Calculated properties

Q: What does PBEsol give for Y3Sc2InN6 [P3m1]?
A: The hole effective mass mh* harmonically averaged over directions is 0.560 m_e.

Task: estimate the PBEsol result for ordered PbS₀.₂₅Se₀.₅Te₀.₂₅ [Pm, #6].
Answer: hole effective mass mh* harmonically averaged over directions 0.221 m_e

Task: estimate the PBE result for a freestanding sheet of ScSbTe₃.
Answer: hole effective mass mh* harmonically averaged over directions 0.317 m_e

Task: estimate the optB88-vdW result for ordered Ga₀.₈Al₀.₂P₀.₂As₀.₈ [R3m, #160].
Answer: hole effective mass mh* harmonically averaged over directions 0.129 m_e